Calculated properties

Within r2SCAN ΔSCF on r2SCAN+rVV10 geometries, a C atom (in C6H18SbSi2Zn; bonded to 3 H and Si; one of 6 alike) of the adsorbed product of the step O-ZnCl* + Sb(SiMe3)3 → O-Zn(Sb(SiMe3)2)* + SiMe3Cl (earlier: ZnCl2 binds at O-H and loses Cl as HCl) on OH-terminated α-cristobalite SiO₂(101) bearing 4.9 single Si–OH groups per square nanometer (θ = 0.61 nm⁻²) (remark: its lab check passed, but had no case like this; the product may have lower forms; less sure, as electrons probably drifted into a level that the hole pulls down) is found to have a core-level C 1s binding energy (from the vacuum level of the adsorbate-free surface, calibrated to one measured line) of 289.62 eV.